DFT results

Q: What does HSE06 give for Hf11WN16 (P-4, tetragonal)?
A: The magnetic moment is 0.00 μB/atom.

Task: estimate the r2SCAN result for U4Zr5C9 (P-31m, trigonal).
Answer: volume 14.1 Å³/atom

Q: What does RPBE give for the ScHf2IrGeAs(001) surface (Pmmn, orthorhombic) (slab: large)?
A: The adsorption energy of CO by RPBE is -0.54 eV.

Task: estimate the r2SCAN result for the SnV2O7(100) surface (Pa-3, cubic).
Answer: surface energy 0.58 J/m2

Task: estimate the PBEsol result for the (001) surface of Ti3CuAu2 (Pmma).
Answer: work function 4.85 eV

Task: estimate the r2SCAN+rVV10 result for CsScO2 (C2/c, monoclinic).
Answer: formation energy -2.77 eV/atom

Task: estimate the r2SCAN result for Zn5Ga16Sn3Sb24 (P2, monoclinic).
Answer: volume 29.4 Å³/atom

Q: What does r2SCAN give for the Ni2MnGa(110) surface (Fm-3m, cubic)?
A: The surface energy is 1.65 J/m2.